{"compound": "cubic Ba2BiTaO6", "space_group": "Fm-3m", "method": "PBE", "ρ [g cm⁻³]": 7.720, "mean distance to the closest neighbouring atom [Å]": 2.252, "lattice parameter along the a axis [Å]": 8.682, "shortest distance between bismuth and a neighbouring atom [Å]": 2.336}